HfRhPdSn in F-43m, cubic by PBEsol+DMFT → largest paramagnetic-state d-shell local moment at long times 0.058 μB, maximum instantaneous local moment of a d shell 1.171 μB
Hf4Cr2CN5 in P-3m1, trigonal by PBEsol+DMFT → largest paramagnetic-state d-shell local moment at long times 2.216 μB, maximum instantaneous local moment of a d shell 2.641 μB
Ru3CoAgAl5 in Cm, Ir substituting for Ru (next to 1 Ag, 7 Al, 2 Co and 4 Ru), 1 in 9 by PBEsol+DMFT → largest paramagnetic-state d-shell local moment at long times 1.737 μB, maximum instantaneous local moment of a d shell 1.936 μB
Zr2Rh2Ag(100) in P4/mbm, tetragonal, d_slab = 3.7 Å by PBEsol+DMFT → largest paramagnetic-state d-shell local moment at long times 0.059 μB, maximum instantaneous local moment of a d shell 1.248 μB, quasiparticle mass enhancement 1/Z 1.036